DFT results

When Rb₂PdSe₂ (Immm) is calculated with evGW0@r²SCAN, the computed VBM–CBM gap is 2.6 eV.
When Nb2Pt (I4/mcm) (-1.6% biaxial strain in the (001) plane) is calculated with PET-MAD-S 1.6 (machine-learned potential), the lowest optical-branch frequency at the BZ center (negative for an imaginary mode) is 95.30 cm^-1.
When beta-Ge₃N₄ ((10-10) in-plane biaxial strain of -1%) is calculated with HSE06, the computed VBM–CBM gap is 3.8 eV.
When Rb₂LiScF₆ (Fm-3m) is calculated with HSE06, the length of lattice vector a is 8.387 angstrom, the ρ_calc is 3.792 g/cc and the average nearest-neighbor distance is 2.232 angstrom.
We ran GLLB-SC on MgZrN₂ (I4₁/amd) (-3% biaxial (001) strain at constant perpendicular cell length) and found that its computed VBM–CBM gap is 2.0 eV.
We ran r²SCAN+D3(BJ) on IrBiS (P2₁3) and found that its average volume per atom is 19 Å³ per atom.
We ran MACE-MPA-0 (machine-learned potential) on alpha-Ti (P6₃/mmc) (-2.4% [1-100] uniaxial strain) and found that its strain energy per atom is 2.216 meV/atom and its applied uniaxial stress (σ > 0 for tension) is -1.717 GPa.
When Ag₄Al (Immm) is calculated with HSE06, the average volume per atom is 17 Å³ per atom.
When YZrF₆ (Fm-3m) (+1.5% [110] uniaxial strain) is calculated with r2SCAN (remark: without LO-TO splitting), the highest optical phonon frequency at Γ is 532 cm^-1.
We ran HISS on TaNiAl₂ (P4/mmm) and found that its average DOS within approximately ±0.2 eV of the Fermi level is 0.291 states/eV per atom, its average Fermi velocity is 6.114 10⁵ m/s, its Hill shear modulus is 98.64 GPa, its Young's modulus (Voigt–Reuss–Hill average) is 249.6 GPa, its elastic stiffness c11 is 336.1 GPa and its elastic stiffness c12 is 83.03 GPa.
When Rb₂ZrCl₆ (R-3) is calculated with DSH, the computed Eg (direct) is 6.929 eV.
When HfRuTi₂N₂ (Pm) is calculated with PET-MAD-S 1.6 (machine-learned potential), the Hill shear modulus is 119.4 GPa, the Young's modulus (Voigt–Reuss–Hill average) is 300.9 GPa, the ν (Hill average) is 0.261, the longitudinal sound velocity vl (polycrystalline) is 6.421 km s⁻¹, the polycrystalline transverse sound velocity is 3.654 km s⁻¹ and the θD^el is 521.2 K.
We ran PBEsol on Ga6PAs2Sb3 (P3m1) and found that its bulk elastic modulus is 60 GPa.
We ran vdW-DF3-opt1 on AgF (P63/mmc) (remark: without LO-TO splitting) and found that its highest optical phonon frequency at Γ is 329 cm^-1.
When HgCuSe₂ (P3m1) is calculated with r2SCAN, the computed VBM–CBM gap is 0.0 eV.
When In₅Al₂As₇ (R3m) is calculated with PET-OMat-S (machine-learned potential), the elastic stiffness c44 is 25.37 GPa, the ν (Hill average) is 0.272, the empirical Vickers hardness estimate is 4.288 GPa, the longitudinal sound velocity vl (polycrystalline) is 4.294 km s⁻¹, the polycrystalline transverse sound velocity is 2.403 km s⁻¹ and the θD^el is 262.9 K.
When AlZrIn₆ (P4/mmm) is calculated with PET-MAD-S 1.6 (machine-learned potential), the E_form is -0.1 eV atom⁻¹.
When In3PAsSb (P3m1) is calculated with PET-MAD-S 1.6 (machine-learned potential) (remark: without LO-TO splitting), the highest optical phonon frequency at Γ is 301 cm^-1.
When ordered Mn₂Ga₀.₅Al₀.₅ (Cmmm) is calculated with LDA, the average DOS within approximately ±0.2 eV of the Fermi level is 1.020 states/eV per atom.
We ran HISS on In₂Ge₂S₇ (C2/m) (remark: doubtful: it relaxed to a cell whose proportions differ from the given one's by over 8%) and found that its computed VBM–CBM gap is 1.7 eV.
When Ti₂WNi (Fm-3m) (+0.5% [001] uniaxial strain) is calculated with HSEsol+SOC, the computed VBM–CBM gap is 0.0 eV.
When ordered W₀.₅Mo₀.₅Si (Imm2) is calculated with PBEsol, the average DOS within approximately ±0.2 eV of the Fermi level is 0.364 states/eV per atom, the average Fermi velocity is 4.511 10⁵ m/s, the Hill shear modulus is 111.7 GPa, the Young's modulus (Voigt–Reuss–Hill average) is 287.1 GPa, the unscreened plasma energy averaged over polarisation directions is 3.813 eV and the orientationally averaged ρλ figure of merit is 16.34 10⁻¹⁶ Ω m².
When IrRhSn4 (P4/mmm) is calculated with PBEsol, the average volume per atom is 21 Å³ per atom.
We ran r2SCAN on YSAt (P2₁/m) and found that its E_form is -2.0 eV atom⁻¹.